Simulation summary

Zr2I4BrCl (Pm) was studied in vdW-DF-C09 (remark: doubtful: it includes the strain energy of another functional's geometry), where its formation energy equals -1.65 eV per atom. C16H4F6As2S2 (P-1) was studied in LDA (remark: doubtful: it includes the strain energy of another functional's geometry), where its formation energy equals -0.26 eV per atom. Zr4GaB (P4/mcc) was studied in HSE06 (remark: doubtful: it includes the strain energy of another functional's geometry), where its formation energy equals -0.41 eV per atom. rhombohedral BaSrSn2F12 (R-3m) was studied in r2SCAN (remark: doubtful: it includes the strain energy of another functional's geometry), where its formation energy equals -3.34 eV per atom.